We ran DFT (r2SCAN) on ZrNiRh2 (space group P4/mmm) and found that its reflection dip wavelength λ_dip is 690 nm and its reflectivity at the bottom of the spectral dip is 46 %.
When Cu₅GeP (space group P4/mmm) is calculated with DFT (r2SCAN), the reflection dip wavelength λ_dip is 540 nm and the reflectivity at the bottom of the spectral dip is 33 %.
When Ca4Au2N (space group I4/mmm) is calculated with DFT (r2SCAN), the reflection dip wavelength λ_dip is 420 nm and the reflectivity at the bottom of the spectral dip is 19 %.
We ran DFT (r2SCAN) on Ga₂IrNiCa (space group I-4m2) and found that its reflection dip wavelength λ_dip is 700 nm and its reflectivity at the bottom of the spectral dip is 54 %.